At the DD-PBE0 on HSE06 geometries level, a complex of a monovacancy and a substitutional In impurity in diamond cubic elemental silicon (charge -1, spin 1, about D3d symmetry, nucleus: Si with 4 Si at 2.35 to 2.36 Å, 3.91 Å from the atom with the most spin, mean of 12 alike) (remark: rough, as it's sensitive to the k-mesh; the isotropic part lacks core polarization) shows an A_iso(²⁹Si) of -4.33 MHz and an axial spin-dipolar term b of the ²⁹Si A-tensor (A∥ = a_iso + 2b) of -1.30 MHz.